Computed values

As8Mn7Ni8Ta in F-43m, No. 216 by DFT (r2SCAN) -> shear elastic modulus 54 GPa, E-modulus 142 GPa
W3O5 in P-3m1 by DFT (r2SCAN) -> enthalpy of formation -1.9 eV/atom
FeNdO3 perovskite by a study of an altermagnet's splitting in HSE06 (with r2SCAN's k-mesh correction) (remark: from a coarse k-mesh) -> average altermagnetic splitting ⟨ΔE⟩ from HSE06 0.008 eV
CN8Zr7 in C2/m, No. 12 by DFT (r2SCAN) -> shear elastic modulus 119 GPa, E-modulus 299 GPa